Relaxed structures from a DFT study of a P vacancy near the interface of Al2O3 on In-terminated InP(001)

They can include metastable forms and reference structures, such as a clean host or a free molecule. Learned potentials proposed many of the starting structures, and made any amorphous part.

A periodic cell (Al116H4In112O196P95, charge +1), relaxed in HSE06:
523
Lattice="11.8136 11.8136 0 -11.8136 11.8136 0 0.3338 0.4991 31.6408" pbc="T T T"
In -5.364 5.736 0.005
In -5.393 17.518 0.013
In -2.829 3.068 0.14
O -3.926 10.847 0.099
O 7.852 10.817 0.105
In -11.287 11.96 0.059
In 0.506 11.964 0.078
In -2.834 14.879 0.149
In 2.751 3.324 0.232
In -0.331 6.341 0.18
In 2.732 15.136 0.229
In -0.314 18.121 0.164
In -5.724 11.86 0.441
In 6.063 11.852 0.429
In 8.903 9.216 0.88
In -2.867 9.276 0.919
In -8.865 9.106 0.979
In 2.931 9.108 0.982
P 4.525 4.743 1.59
P 4.535 16.557 1.552
P -1.524 4.659 1.692
P -4.386 13.605 1.728
P 7.422 13.587 1.698
P -1.526 16.472 1.699
P 1.547 1.715 1.824
P -4.469 7.507 1.769
P 7.307 7.48 1.778
P 10.621 10.774 1.836
P 1.526 13.548 1.842
P 1.373 19.241 1.844
P 1.353 7.444 1.852
P -1.182 10.842 1.925
P -7.253 10.645 2.044
P 4.541 10.648 2.047
In 5.916 15.084 3.143
In 0.009 3.204 3.177
In 3.048 6.081 3.213
In 8.966 12.117 3.2
In -0.032 15.008 3.203
In -5.893 15.092 3.182
In -2.992 17.88 3.246
In 3.114 17.915 3.183
In -2.953 6.102 3.252
In 0.041 9.135 3.329
In -2.837 12.211 3.3
In 0.056 20.959 3.28
In -5.808 9.014 3.358
In 5.965 8.991 3.361
In -8.826 12.156 3.381
In 2.965 12.154 3.385
P -1.443 1.773 4.739
P -4.417 4.642 4.734
P 1.538 4.627 4.686
P -1.45 7.593 4.721
P -4.301 10.596 4.708
P 7.498 10.565 4.68
P 4.542 13.594 4.742
P 1.586 16.421 4.659
P -1.483 19.424 4.688
P -7.364 7.6 4.778
P 4.392 7.606 4.771
P -10.257 10.567 4.788
P 1.534 10.596 4.811
P -7.276 13.603 4.757
P -4.407 16.463 4.796
P -1.491 13.755 4.904
In 0.326 18.201 5.899
In 0.03 0.258 6.187
In -2.92 3.202 6.223
In 2.998 3.202 6.222
In -5.836 6.14 6.215
In 0.071 6.128 6.165
In 5.914 6.15 6.203
In -2.882 9.096 6.206
In 8.9 9.097 6.224
In 6.004 12.037 6.168
In -5.786 12.086 6.179
In -0.017 12.095 6.184
In 3.055 15.025 6.228
In -8.762 9.141 6.253
In 2.984 9.111 6.272
In -2.857 15.319 6.53
P 1.521 1.707 7.677
P -1.415 4.673 7.671
P 4.473 4.658 7.703
P -4.373 7.632 7.683
P 1.51 7.603 7.695
P 7.453 7.569 7.663
P -7.278 10.613 7.693
P -1.421 10.577 7.687
P 4.536 10.56 7.678
P 10.392 10.567 7.669
P 1.561 13.504 7.656
P 7.447 13.504 7.69
P -4.351 13.563 7.713
P 4.518 16.474 7.702
P 1.549 19.436 7.709
In -2.835 17.632 8.827
In -2.882 6.152 9.145
In -2.923 12.024 9.148
In 3.047 17.935 9.148
In 0.044 3.182 9.154
In 2.995 6.125 9.16
In 5.991 9.049 9.161
In -5.848 9.095 9.169
In 0.039 9.086 9.159
In -8.833 12.032 9.152
In 3.051 12.008 9.166
In 8.925 12.03 9.164
In -5.891 14.968 9.186
In 5.988 14.983 9.171
In -0.014 20.871 9.163
In 0.272 14.748 9.402
P -1.481 19.243 10.475
P -1.412 1.691 10.637
P -4.357 4.675 10.624
P 1.502 4.676 10.634
P -1.418 7.609 10.649
P 4.495 7.582 10.627
P 7.457 10.533 10.625
P 1.517 10.57 10.626
P -7.374 13.505 10.645
P 4.494 13.518 10.634
P -4.358 16.47 10.573
P 1.534 16.513 10.647
P 4.494 19.407 10.637
P 1.484 22.354 10.609
P -4.375 10.559 10.652
P -1.452 13.474 10.681
In -2.895 20.778 12.02
In -2.873 3.201 12.089
In 2.969 3.194 12.093
In -5.818 6.136 12.132
In 0.048 6.134 12.15
In 6.001 6.122 12.102
In 2.979 9.044 12.059
In -2.907 9.065 12.117
In 6.002 12.044 12.094
In 11.85 12.012 12.14
In -5.85 12.064 12.1
In -2.915 15.041 12.1
In 3.023 14.994 12.112
In -0.003 17.957 12.126
In 2.954 20.864 12.057
In 0.061 11.996 12.183
P -7.363 10.528 13.468
P 4.471 10.53 13.464
P 10.336 10.478 13.543
P 7.466 13.559 13.55
P 1.487 1.752 13.58
P -1.416 4.638 13.623
P 4.49 4.637 13.555
P -4.323 7.576 13.639
P 1.522 7.628 13.618
P -1.469 10.533 13.621
P -4.364 13.562 13.558
P 1.508 13.577 13.587
P -1.419 16.444 13.622
P 4.494 16.46 13.579
P -4.314 19.366 13.613
P 1.498 19.427 13.595
In 5.997 9.145 14.944
In -8.791 12.044 14.909
In 3.044 12.04 14.912
In 3.011 6.096 15.031
In -5.837 9.157 14.959
In 8.914 12.048 15.015
In 2.988 17.914 15.032
In -0.037 9.02 15.121
In -2.911 12.094 15.059
In -5.88 14.977 15.064
In 5.955 14.969 15.066
In -0.054 20.834 15.097
In 0.022 3.177 15.161
In -2.856 6.067 15.166
In 0.026 14.998 15.168
In -2.863 17.875 15.166
P 4.609 7.571 16.421
P 1.411 10.736 16.373
P 7.271 10.75 16.445
P -7.178 13.269 16.445
P 4.644 13.273 16.448
P 4.594 19.383 16.423
P 1.394 22.541 16.364
P -4.551 10.758 16.456
P 1.563 4.68 16.577
P 10.387 13.427 16.607
P -1.42 13.454 16.634
P -4.394 16.379 16.626
P 7.427 16.382 16.627
P 1.559 16.498 16.586
P -1.32 7.443 16.729
P -1.322 19.253 16.72
In 2.965 9.097 17.438
In 2.949 20.911 17.435
In -3.013 9.102 17.526
In 8.803 9.1 17.527
In -8.778 14.727 17.656
In 3.04 14.731 17.656
In -5.509 6.421 17.959
In 6.31 6.42 17.961
In 8.821 14.754 18.134
In 0.299 0.436 18.162
In 0.308 12.251 18.168
In -2.997 14.776 18.153
O 1.483 7.939 18.353
O 1.475 19.751 18.357
In 0.489 6.146 18.458
In -5.783 12.144 18.465
In 6.034 12.138 18.464
In 0.469 17.965 18.461
O -4.54 8.1 18.581
O 7.282 8.096 18.587
O 1.481 2.023 18.771
O 1.487 13.84 18.772
O -4.064 13.201 19.142
O 7.749 13.195 19.141
O -7.409 15.113 19.157
O 4.409 15.114 19.156
H -2.204 3.993 19.253
O -9.133 10.115 19.294
O 2.686 10.113 19.296
O -3.2 10.21 19.342
O 8.614 10.211 19.34
H -2.228 15.841 19.272
O 3.329 5.966 19.675
Al 1.305 8.982 19.744
O 3.334 17.779 19.673
Al 1.301 20.798 19.744
O -6.187 10.246 19.801
O 5.63 10.247 19.798
O -7.514 12.476 19.752
O 4.302 12.476 19.753
O 0.66 4.578 19.904
Al -4.69 9.277 19.91
Al 7.127 9.276 19.911
O 0.659 16.394 19.903
Al 4.55 4.802 20.004
O -0.394 9.337 20.002
Al 4.555 16.615 20.004
O -5.79 17.622 19.955
O 6.028 17.622 19.954
O -0.398 21.151 20.005
O -0.316 11.784 20.076
O 11.495 11.783 20.073
Al 1.088 2.902 20.238
Al 1.089 14.719 20.238
Al -1.735 10.637 20.321
Al 10.076 10.637 20.322
Al -7.855 10.826 20.318
Al 3.962 10.827 20.321
O -0.117 6.927 20.614
O -0.125 18.739 20.615
Al -7.468 14.026 20.748
Al 4.348 14.026 20.747
O -0.436 2.451 21.009
Al -3.888 13.219 20.958
Al 7.926 13.219 20.957
O -0.436 14.265 21.006
O 2.237 8.307 21.098
O -5.599 13.979 21.121
O 6.217 13.978 21.122
Al 3.039 18.594 21.147
O 2.234 20.12 21.096
O 2.558 2.912 21.228
Al 3.038 6.78 21.151
O 2.56 14.727 21.226
O -2.324 12.244 21.329
O 9.489 12.244 21.329
Al 0.393 5.477 21.391
O -4.692 8.211 21.372
O 7.118 8.212 21.374
Al 0.392 17.291 21.391
Al -5.656 6.694 21.528
Al 6.155 6.694 21.529
Al -0.874 8.32 21.494
Al -0.879 20.134 21.495
O -2.279 9.515 21.589
O -7.104 15.808 21.589
O 4.712 15.807 21.588
O -2.284 21.33 21.591
O -3.317 14.857 21.691
O 8.498 14.857 21.69
Al -0.477 12.594 21.79
Al 11.336 12.592 21.788
O -8.67 10.631 21.975
O 3.148 10.631 21.978
Al -1.593 3.238 22.136
O 2.056 5.623 22.133
O 4.496 6.883 22.135
O -4.547 11.949 22.143
O 7.267 11.949 22.144
Al -1.593 15.051 22.133
Al -5.159 15.469 22.122
Al 6.658 15.469 22.122
O 2.057 17.438 22.131
O 4.497 18.696 22.132
O -7.574 12.959 22.341
O 4.241 12.961 22.342
O -0.938 4.871 22.399
O -0.94 16.684 22.399
O -10.613 12.701 22.547
O 1.203 12.701 22.546
O -4.938 17.235 22.544
O 6.877 17.235 22.543
Al 3.017 4.056 22.594
O -1.985 7.368 22.629
Al 2.125 9.238 22.621
Al 3.018 15.87 22.591
O -1.989 19.183 22.63
Al 2.124 21.051 22.618
Al -3.378 8.548 22.67
Al 8.432 8.549 22.673
O 0.308 9.033 22.679
O 0.306 20.845 22.679
Al -5.901 12.868 22.815
Al 5.914 12.87 22.816
Al -2.9 11.509 23.008
Al 8.913 11.508 23.009
Al -9 12.113 22.994
Al 2.816 12.114 22.995
O -1.004 11.443 23.193
O 10.809 11.442 23.19
O -0.887 2.288 23.455
O -0.885 14.099 23.45
O -5.357 14.471 23.568
O 6.458 14.472 23.569
Al -1.619 17.82 23.649
Al -1.616 6.007 23.65
O 1.565 3.705 23.769
O 2.849 8.085 23.781
O -3.308 9.965 23.844
O 8.502 9.966 23.847
O 1.566 15.518 23.766
O 2.85 19.898 23.777
O 4.098 4.734 23.873
O 4.1 16.546 23.87
Al 0.98 2.021 23.953
Al 3.775 6.546 23.974
O -4.248 7.694 24.018
O 7.56 7.695 24.02
Al -0.08 10.205 23.97
Al 0.983 13.834 23.952
Al 3.777 18.359 23.97
Al -0.08 22.018 23.969
Al -4.634 6.004 24.241
O 1.751 10.314 24.224
O -3.036 12.911 24.16
O 8.778 12.909 24.163
Al -4.639 17.817 24.242
O 1.75 22.127 24.221
O -2.936 5.186 24.449
O -2.94 17 24.449
O -9.071 13.021 24.542
O 2.743 13.021 24.543
O -0.147 6.342 24.603
O -5.712 12.238 24.591
O 6.101 12.239 24.591
O -0.148 18.156 24.597
Al -4.537 13.541 24.797
Al 7.277 13.541 24.798
Al 1.134 5.088 24.871
O 5.266 6.831 24.868
Al 1.133 16.902 24.865
O 5.268 18.646 24.862
Al -1.583 13.457 25.11
Al 10.229 13.458 25.115
Al 2.362 8.955 25.243
Al 2.362 20.768 25.239
Al -3.677 8.953 25.283
Al 8.133 8.952 25.286
O 0.201 1.424 25.417
O 2.567 5.939 25.389
O -0.852 9.563 25.414
O 0.202 13.24 25.417
Al -6.835 16.373 25.395
Al 4.983 16.37 25.39
O -5.092 16.569 25.416
O 6.724 16.569 25.415
O 2.567 17.752 25.382
O -0.855 21.375 25.41
O -5.488 9.569 25.589
O 6.323 9.568 25.596
O -2.409 7.589 25.757
O -2.411 19.402 25.754
Al -3.358 4.133 25.909
Al -0.492 7.759 25.874
Al -3.361 15.945 25.906
Al -0.493 19.573 25.869
O -1.659 3.325 25.993
Al -6.44 8.163 26.046
O -1.66 15.138 25.987
Al 5.372 8.161 26.054
Al -5.769 11.245 26.068
Al 6.044 11.247 26.068
Al -8.166 13.208 26.06
Al 3.647 13.209 26.061
O -7.258 14.783 26.136
O 4.556 14.782 26.136
O -4.04 14.309 26.241
O 7.775 14.31 26.241
O 1.207 8.31 26.379
O 3.692 8.747 26.358
O 1.207 20.122 26.373
O 3.693 20.558 26.353
O 0.995 4.283 26.459
O -2.123 12.287 26.502
O 9.689 12.286 26.508
O 0.995 16.097 26.453
O -7.277 11.826 26.75
O 4.536 11.828 26.753
O -3.256 9.729 26.887
O 8.559 9.725 26.891
Al -1.579 10.524 26.882
Al 10.235 10.521 26.881
Al 0.713 0.979 26.999
O 4.457 5.327 27.021
Al 0.713 12.795 27
O 4.46 17.14 27.013
Al 2.574 5.089 27.148
Al 2.579 16.901 27.137
O -0.757 6.546 27.211
Al -2.521 6.654 27.244
O 0.212 11.183 27.249
Al -0.442 15.41 27.244
O -0.757 18.355 27.202
Al -2.521 18.462 27.238
O 0.214 22.992 27.24
Al -0.441 3.596 27.251
O -5.289 7.463 27.251
O 6.525 7.46 27.257
O -9.46 13.25 27.308
O 2.353 13.254 27.309
O -3.21 5.061 27.445
O -4.912 12.091 27.421
O 6.9 12.092 27.421
O -3.21 16.87 27.444
Al -3.426 13.113 27.596
Al 8.386 13.114 27.602
Al 2.563 8.09 27.745
Al 2.567 19.901 27.739
Al -7.043 15.462 27.895
Al 4.771 15.466 27.893
O -0.303 2.001 28.055
O 1.891 6.431 28.118
O -0.302 13.819 28.056
O 1.899 18.242 28.104
Al -4.178 8.873 28.246
Al 5.516 6.33 28.27
Al 7.643 8.864 28.253
Al 5.519 18.147 28.265
O 3.031 3.794 28.372
O -1.028 9.439 28.424
O 3.032 15.612 28.37
O -1.022 21.245 28.419
O 4.123 7.557 28.54
Al -6.456 12.181 28.538
Al 5.353 12.19 28.536
O 4.125 19.367 28.537
Al 0.238 6.143 28.57
O -5.741 9.695 28.633
O -6.962 13.897 28.635
O 4.85 13.903 28.637
O -5.693 16.446 28.646
O 6.119 16.45 28.647
Al 0.247 17.955 28.553
O -2.999 7.489 28.665
O 6.089 9.685 28.655
O -2.993 19.293 28.663
O -0.163 4.436 28.829
Al 0.379 10.38 28.78
O -3.284 14.505 28.758
O 8.522 14.509 28.76
O -0.166 16.253 28.823
O 1.977 21.345 28.846
Al 0.386 22.186 28.769
O 1.97 9.536 28.855
Al -8.779 13.739 28.933
Al 3.032 13.746 28.936
Al -3.967 16.077 28.912
Al 7.845 16.083 28.912
O -2.627 12.147 29.048
O 9.183 12.149 29.06
O -8.151 11.952 29.335
O 3.659 11.958 29.336
Al -1.176 13.049 29.423
Al 10.645 13.04 29.424
Al -6.663 8.561 29.559
Al 5.149 8.557 29.571
Al -1.829 8.424 29.679
Al -1.815 20.218 29.672
O -0.383 7.107 29.828
O -3.359 9.558 29.754
O 8.474 9.553 29.759
O -0.345 18.932 29.812
O -5.734 7.095 29.941
O -0.044 11.724 29.916
O -0.034 23.529 29.904
O 6.069 7.083 29.951
Al -8.811 10.507 29.957
Al 2.998 10.515 29.962
Al -3.8 11.22 29.984
Al 8.005 11.211 29.983
O -5.394 12.046 30.035
O 6.415 12.047 30.026
O 1.72 2.152 30.15
Al 0.557 3.5 30.18
O 1.718 13.977 30.157
Al 0.547 15.317 30.174
O -3.721 4.841 30.628
O -3.728 16.643 30.632
O -0.922 2.496 30.729
O -7.665 9.377 30.705
O 4.142 9.382 30.709
O -0.929 14.317 30.729
H 4.261 14.847 30.881
H -7.539 14.868 30.864
O 1.274 4.733 31.213
O 1.259 16.557 31.208
O -1.429 8.508 31.43
O -9.705 10.843 31.428
O 2.102 10.86 31.431
O -1.458 20.244 31.43
